First-principles data

compound & space group & functional & remark & energy of mixing from Cs2PdH2 and Rb2PdH2 in the I4/mmm structure [meV/atom] \\
\hline
Cs3RbPd2H4 (cesium rubidium palladium hydride) & Amm2 & SCAN & doubtful: it includes the strain energy of another functional's geometry & 4.923 \\
CsRbPdH2 & Cmcm & DFT-LDA & - & 5.618 \\